First-principles data

Calculations on C16H38Br2N2O2 (P-1) with r2SCAN+rVV10 yield a formation energy of -0.28 eV atom⁻¹.
With r²SCAN, we obtain for praseodymium rhodium boride (PrRh3B) (Pm-3m) a small-sphere absorption in water over the 400–700 nm range of 11 μm²/μm³ and a small-sphere absorption in water over the 700–1350 nm range of 3.6 μm²/μm³.
With r2SCAN+rVV10, we obtain for protactinium antimonide (PaSb2) (P4/nmm) a fractional change in magnetic moment per fractional change in volume of 24.6 and a K of 78.6 GPa.
With r²SCAN, we obtain for strontium calcium molybdenum oxide (SrCaMo2O8) (I-4m2) a cell volume per atom of 15.8 Å^3/atom.